Simulation summary

A surface Cu atom (bonded to 9 Cu, and to In of the adsorbate; level with the adsorbate-free surface's top heavy atom; one of 3 alike) beside reacted InCl3 (split into ClIn (on Cu) and 2 × Cl (on Cu)) on adsorbate-free Cu(111) (1.14 nm⁻² coverage) was studied in r2SCAN on r2SCAN+rVV10 geometries (remark: other products may be lower), where its Bader effective charge of copper in the ground state equals -0.10 e, its Bader charge on core-ionised Cu, counting the hole's positive charge equals 0.40 e and its initial-state Cu 2p3/2 CLS range over like atoms (max − min) equals 0.11 eV.